- orthorhombic KCuAu4(201) surface (space group Cmmm): r²SCAN surface energy γ 0.79 J m⁻²
- cubic Bi3O4F (space group I23): r²SCAN rigidity modulus 29 GPa, Young's modulus 72 GPa
- LiNb8O11 (space group P-3m1): r²SCAN net magnetization 0.00 μ_B/atom
- tetragonal cobalt mononitride(101) surface (space group P4_2/mnm): r²SCAN surface energy γ 1.32 J m⁻²
- monoclinic Y3IrO6 (space group P2_1/c): HSE ΔHf -2.86 eV atom⁻¹
- tetragonal TaNiPd(001) surface (space group P4/nmm), treated as non-magnetic: r²SCAN vacuum work function 4.91 eV
- orthorhombic MnFe3N4 (space group Pmc2_1): r²SCAN ρ_calc 5.25 g/cm3, energy relative to the most stable decomposition products 63 meV per atom, E_coh 4.74 eV atom⁻¹, density of states at the Fermi level 0.25 per eV per atom
- rhombohedral tungsten tetraboride(10-17) surface (space group R-3m): r2SCAN+rVV10 vacuum work function 4.89 eV
- tetragonal K4Ba4Bi4HfSn3O24 (space group I4mm): r²SCAN net magnetization 0.00 μ_B/atom
- rhombohedral Ta(SeO3)F3 (space group R-3): vdW-DF-cx cell volume per atom 15.0 Å3/atom
- monoclinic Sr21Sm2O24 (space group P2/m): r²SCAN ρ_calc 5.15 g/cm3, energy relative to the most stable decomposition products 21 meV per atom
- monoclinic arsenic(III) telluride (space group P2_1/c): r2SCAN+rVV10 net magnetization 0.00 μ_B/atom
- Mn4Fe10Hg3 (space group P-4m2): r²SCAN cell volume per atom 14.4 Å3/atom
- trigonal magnesium telluride (space group P3m1): r2SCAN+rVV10 net magnetization 0.00 μ_B/atom
- rhombohedral PbScS2 (space group R-3m): r²SCAN cell volume per atom 23.0 Å3/atom
- rhombohedral Mg2Ti4N3 (space group R-3m): r²SCAN ρ_calc 4.03 g/cm3, energy relative to the most stable decomposition products 45 meV per atom, E_coh 5.39 eV atom⁻¹, density of states at the Fermi level 0.53 per eV per atom